DFT results

DD-PBE0 on HSE06 geometries gives a defect pair of yttrium on the hafnium site and tungsten on the hafnium site in monoclinic HfO2 [No. 14] (charge 0, spin 1/2, about C1 symmetry, nucleus: Hf with 7 O at 2.04 to 2.33 Å, 3.42 Å from the atom with the most spin) (remark: hardly checked against measurements for such a metal; the isotropic part lacks core polarization) an A_iso(¹⁷⁷Hf) of 7.38 MHz and a ¹⁷⁷Hf anisotropic hyperfine parameter b (A∥ = a + 2b) of 0.79 MHz.